Simulation summary

Within r²SCAN+rVV10, YVS4 [P-1] is found to have a hole density of states mass of 4.2 m_e, an effective density of valence states at 300 K of 2.2e+20 per cm³ and a distance to the next valence band of 0.08 eV.
AlAuSe2 [Ibam] was studied in r²SCAN+rVV10, where its hole density of states mass equals 0.40 m_e, its effective density of valence states at 300 K equals 6.4e+18 per cm³ and its distance to the next valence band equals 1.79 eV.
Mn2CdCl6 [C2/m] was studied in r²SCAN+U+rVV10, where its hole density of states mass equals 5.5 m_e, its effective density of valence states at 300 K equals 3.3e+20 per cm³ and its distance to the next valence band of its spin equals 0.00 eV.
Within r²SCAN+rVV10, C22H18CuLu2N2O18 [P-1] is found to have a hole density of states mass of 6.6 m_e, an effective density of valence states at 300 K of 4.2e+20 per cm³, a distance to the next valence band of its spin of 0.71 eV and a distance to the valence top of the other spin of 0.34 eV.
Within r²SCAN+rVV10, AgCl4F [C2/c] is found to have a hole density of states mass of 3.1 m_e, an effective density of valence states at 300 K of 1.3e+20 per cm³ and a distance to the next valence band of 0.04 eV.
Within r²SCAN+rVV10, RuBiO5 [P1] is found to have a hole density of states mass of 7.2 m_e, an effective density of valence states at 300 K of 4.8e+20 per cm³ and a distance to the next valence band of its spin of 0.01 eV.
Within r²SCAN+rVV10, SnTeSe4 [C2/m] is found to have a hole density of states mass of 0.91 m_e, an effective density of valence states at 300 K of 2.2e+19 per cm³ and a distance to the next valence band of 0.69 eV.
Within r²SCAN+rVV10, GeTeSe [P1] is found to have a hole density of states mass of 1.5 m_e, an effective density of valence states at 300 K of 4.8e+19 per cm³ and a distance to the next valence band of 0.44 eV.
Within r²SCAN+rVV10, VGaSe3 [P21/m] is found to have a hole density of states mass of 1.9 m_e, an effective density of valence states at 300 K of 6.4e+19 per cm³ and a distance to the next valence band of its spin of 0.20 eV.
Within r²SCAN+rVV10, C4H5ErN2O7S [P21/c] is found to have a hole density of states mass of 3.3 m_e, an effective density of valence states at 300 K of 1.5e+20 per cm³ and a distance to the next valence band of 0.02 eV.
Within r²SCAN+rVV10, NiSb2Se4 [C2/m] is found to have a hole density of states mass of 3.1 m_e, an effective density of valence states at 300 K of 1.3e+20 per cm³ and a distance to the next valence band of its spin of 0.09 eV.
ScSe2H [Pmn21] was studied in r²SCAN+rVV10, where its hole density of states mass equals 0.59 m_e, its effective density of valence states at 300 K equals 1.1e+19 per cm³ and its distance to the next valence band equals 0.09 eV.
LaSbO3 [P21/m] was studied in r²SCAN+rVV10, where its hole density of states mass equals 1.9 m_e, its effective density of valence states at 300 K equals 6.4e+19 per cm³ and its distance to the next valence band equals 0.81 eV.
ScCl5 [P2/m] was studied in r²SCAN+rVV10, where its hole density of states mass equals 23 m_e, its effective density of valence states at 300 K equals 2.7e+21 per cm³ and its distance to the next valence band equals 0.00 eV.
NbTaS4 [Pm] was studied in r²SCAN+rVV10, where its hole density of states mass equals 2.0 m_e, its effective density of valence states at 300 K equals 7e+19 per cm³ and its distance to the next valence band of its spin equals 0.32 eV.
ZrGeTe4 [Cmc21] was studied in r²SCAN+rVV10, where its hole density of states mass equals 0.52 m_e, its effective density of valence states at 300 K equals 9.5e+18 per cm³ and its distance to the next valence band equals 0.14 eV.